formula & space group & theory & remark & result \\
\hline
TiCoGe & P6$_3$/mmc & DFT (r2SCAN) & doubtful: a missing or small moment may come from starting with too little spin, or none & E$_{form}$ -0.5 eV per atom \\
Zn2RuGa3 & R-3m & PET-OMat-S (machine-learned potential) & - & mean atomic volume 16 Å^3/atom \\
Ni$_2$PdSn & Cmcm & DFT (PBEsol) & - & mean atomic volume 14 Å^3/atom \\
LiK2BiF6 & R-3 & PET-MAD-S 1.6 (machine-learned potential) & without LO-TO splitting & highest phonon wavenumber at q = 0 (without LO–TO splitting) 471 cm⁻¹ \\